Computed values

Q: What does r2SCAN+rVV10 give for Cs2MnS4Ta (Fddd, No. 70)?
A: The volume per atom is 30.7 Å³ per atom.

Q: What does r2SCAN+rVV10 give for Cd2Rb2S4Sr (C2/m, No. 12)?
A: The volume per atom is 28.2 Å³ per atom.